Computed values

Formula & Space group & Case & Method & Result \\
\hline
PbTe3 & P4/mmm & (111) surface, ending in half a plane of PbTe over 2 Te & r2SCAN+rVV10 & work function 4.4 eV \\
BiO$_{2}$(20$\bar{1}$) slab & #15 & terminated by a half layer of Bi, with 2 O beneath, from the bulk band edges & r²SCAN & VBM depth below vacuum 6.0 eV \\